formula; method; remark; formation energy of the Au vacancy [eV]; formation energy of the Au self-interstitial [eV]
Au self-diffusion along the Σ5 (210)[001] symmetric tilt grain boundary in fcc Au; RPBE; the same calculation in r2SCAN missed its lab check; 0.20; 0.39